First-principles data

Crystal	Space group	Functional	Result
K2CdZnCl6	R-3	r2SCAN+rVV10	zinc electric field gradient (V<sub>zz</sub>) 0.37 ×10²¹ V/m²; EFG asymmetry parameter η at the Zn site 0.00; magnitude of C<sub>Q</sub>(Zn) 1.09 MHz; highest nuclear quadrupole resonance frequency of zinc 0.326 MHz; chlorine electric field gradient (V<sub>zz</sub>) 12.1 ×10²¹ V/m²; EFG asymmetry parameter η at the Cl site 0.03
Ba1 Cu2 Sr1	P6<sub>3</sub>mc, No. 186	r2SCAN+rVV10	⟨q<sub>Bader</sub>⟩(Ba) 0.87 e; ⟨q<sub>Bader</sub>⟩(Sr) 0.80 e; ⟨q<sub>Bader</sub>⟩(Cu) -0.83 e
Sr2CrSbO6	C2/m	r2SCAN+U	mean-field transition temperature T<sub>MF</sub> 7.1 K; Weiss temperature θ<sub>W</sub> 0.50 K
Ba4Sm2Cu2O9	P-4n2	r2SCAN+U	5p orbital population per Ba atom (occupied states) 5.9; normalized first moment of the occupied Ba 5p projected density of states about the VBM -11.13 eV; 5d orbital population per Sm atom (occupied states) 1.3; normalized first moment of the occupied Sm 5d projected density of states about the VBM -2.57 eV; 3d orbital population per Cu atom (occupied states) 9.3; normalized first moment of the occupied Cu 3d projected density of states about the VBM -3.65 eV
C<sub>9</sub>H<sub>9</sub>Cl<sub>2</sub>NO	P-1, No. 2	r2SCAN+rVV10	convex hull distance ΔE<sub>hull</sub> 299 meV atom⁻¹; atomization energy per atom 4.72 eV per atom; theoretical density 1.53 g/cc
La2 Mg1 O6 Pt1	R-3, No. 148	r2SCAN + spin-orbit coupling	valence-band spin splitting Δ<sub>v</sub> 0.00 meV; spin-splitting parameter α of the valence band 0.00 eV Å; conduction-band spin splitting Δ<sub>c</sub> 0.00 meV; spin-splitting coefficient α<sub>CB</sub> 0.00 eV Å
L12 MnNi3	Pm-3m	r2SCAN meta-GGA	wavelength of the dip in R(λ) 700 nm; R<sub>min</sub> at the reflectivity dip 46 %
Ca2 Li3 Se6 Ta1	C2/m, No. 12	r2SCAN + spin-orbit coupling	valence-band spin splitting Δ<sub>v</sub> 0.00 meV; spin-splitting parameter α of the valence band 0.00 eV Å; conduction-band spin splitting Δ<sub>c</sub> 0.00 meV; spin-splitting coefficient α<sub>CB</sub> 0.00 eV Å